Computed values

Task: estimate the RPBE//r2SCAN+rVV10 result for the reaction Hf(NEtMe)4 → Hf(NEtMe)3* + NEtMe* (with further changes of bonds; Hf(NEtMe)4 = tetrakis(ethylmethylamido)hafnium) on adsorbate-free (010) face of NiSi (Miller indices referred to the Pnma cell with b shortest) (2.26 nm² supercell) (remark: not checked against measurements; other bonds change too; the slab has a lower form).
Answer: reaction energy to the adsorbed products relative to the separated reactants (annealed surface) 1.60 eV

Q: What does rev-vdW-DF2//r2SCAN+rVV10 give for the reaction C5H14NSi* → CH2* + C4H12NSi* at a full inhibitor layer of (dimethylamino)trimethylsilane (bound by SiMe3(NMe2) → SiC5H14N* + ½ H2; 1.9 per nm²) on Ru(0001) (clean surface) (1.57 nm² supercell) (remark: r2SCAN+rVV10 missed its lab check on layers' densities and losses; the products may lie far above their lowest places)?
A: The E$_{rxn}$, adsorbed final state is -0.20 eV.

Q: What does rev-vdW-DF2//r2SCAN+rVV10 give for the reaction Ge-H* + Ru(tmm)(CO)3 → Ge-Ru(CO)3(tmm·H)* (Ru(tmm)(CO)3 = tricarbonyl(trimethylenemethane)ruthenium) on Ge(100) (2×1) reconstructed surface with every dimer atom capped by one H (1.28 nm² supercell) (remark: not checked against measurements)?
A: The ΔE, separated reactants → adsorbed products is -1.06 eV.

Task: estimate the rev-vdW-DF2//r2SCAN+rVV10 result for the reaction [C4H11O3Si]H* + MoO2Cl2 → [C4H11O3Si]MoO2Cl* + HCl at a full inhibitor layer of butyltrihydroxysilane (bound by Si(nBu)(OH)3 → SiC4H11O3* + ½ H2; 5.2 per nm²) on Mo(110) (clean surface) (1.54 nm² supercell) (remark: not checked against measurements; the reference layer relaxed to a lower form).
Answer: ΔE$_{rxn}$ (separated reactants → separated products) 0.30 eV

Task: estimate the HSE06-D3(BJ)//r2SCAN+rVV10 result for the reaction N-H* + HfCl4 → N-HfCl3* + HCl on aminated monoclinic HfO$_2$(001) surface with 3.8 NH$_2$ and 3.8 OH groups per nm² (all in bridging sites) (1.06 nm² supercell) (remark: not checked against measurements; the slab has a lower form).
Answer: ΔE, separated reactants → adsorbed products -1.70 eV, ΔE$_{rxn}$ (separated reactants → separated products) -1.26 eV and E$_{des}$ of the gaseous product 0.45 eV

Q: What does rev-vdW-DF2//r2SCAN+rVV10 give for the reaction C2H5S2* + H* → ethanedithiol at a full inhibitor layer of 1,2-ethanedithiol (bound by ethanedithiol + NH2* → C2H5S2* + NH3; 3.4 per nm²) on amorphous Si3N4 with 4.3 NH2 and 4.3 NH per nm² (1.16 nm² cell) (remark: r2SCAN+rVV10 missed its lab check on layers' densities and losses; its edge-sharing tetrahedra may be unusually reactive; one patch of a glass that a learned potential made; the adsorbed product is no minimum; the reference surface relaxed to a lower form; the slab has a lower form)?
A: The E$_{rxn}$, adsorbed final state is 2.75 eV and the E$_{des}$ of the gaseous product is 0.53 eV.

Task: estimate the r2SCAN+rVV10 result for the reaction [C6H5O3P]H* + HfCl4 → [C6H5O3P]HfCl3* + HCl at a full inhibitor layer of phenylphosphonic acid (bound by PhPO3H2 + OH* → PC6H6O3* + H2O; 3.4 per nm²), less one molecule per cell, on a-SiO$_2$ with a surface OH coverage of 4.1 per nm² (1.45 nm² supercell) (remark: not checked against measurements; one patch of a glass that a learned potential made; the slab has a lower form).
Answer: ΔE$_{rxn}$ (separated reactants → separated products) -1.12 eV

Task: estimate the RPBE//r2SCAN+rVV10 result for the reaction LaCp3 → C15H14La* + H* (by C-H scission, on the surface's metal atoms; LaCp3 = tris(cyclopentadienyl)lanthanum) on pristine (100) surface of TiN (1.16 nm² supercell) (remark: not checked against measurements).
Answer: ΔE, separated reactants → adsorbed products 0.86 eV

Task: estimate the optB88-vdW//r2SCAN+rVV10 result for the reaction C4H12NSi* + H2 → C4H13NSi + H* at a full inhibitor layer of bis(dimethylamino)dimethylsilane (bound by SiMe2(NMe2)2 + H* → SiC4H12N* + C2H7N; 2.0 per nm²) on amorphous MoO3 with 4.1 OH per nm² (a model of molybdenum's native oxide) (1.46 nm² cell) (remark: r2SCAN+rVV10 missed its lab check on layers' densities and losses; one patch of a glass that a learned potential made).
Answer: ΔE$_{rxn}$ (separated reactants → separated products) 2.00 eV

Task: estimate the r2SCAN+rVV10 result for the reaction Ir(MeCp)(chd) → C12H14Ir* + H* (by C-H scission; Ir(MeCp)(chd) = (1,3-cyclohexadiene)(methylcyclopentadienyl)iridium) on Cu(111) (clean surface) (0.88 nm² supercell) (remark: not checked against measurements).
Answer: reaction energy to the adsorbed products relative to the separated reactants (annealed surface) -0.84 eV

Q: What does optB88-vdW//r2SCAN+rVV10 give for the reaction MoCl5 → MoCl4* + Cl* at a full inhibitor layer of (dimethylamino)trimethylsilane (bound by SiMe3(NMe2) → SiC3H9* + C2H6N*; 1.2 per nm²) on (2×1)-O/W(110) with 1/2 ML of O at 3-fold sites (1.70 nm² supercell) (remark: not checked against measurements; its electronic state is in doubt)?
A: The ΔE, separated reactants → adsorbed products is -2.21 eV.

Task: estimate the r2SCAN+rVV10 result for the reaction Ru(EtCp)2 → C14H17Ru* + H* (by C-H scission, on the surface's metal atoms; Ru(EtCp)2 = bis(ethylcyclopentadienyl)ruthenium) on bare cubic TaN(100), distorted (1.54 nm² supercell) (remark: not checked against measurements; a structure isn't fully relaxed; the ideal slab's distortion is peculiar to this cell).
Answer: reaction energy to the adsorbed products relative to the separated reactants (annealed surface) -2.23 eV